{"compound": "Pt2Te3", "space_group": "R-3m", "method": "r²SCAN+rVV10", "total magnetic moment per atom [μB/atom]": 0.0}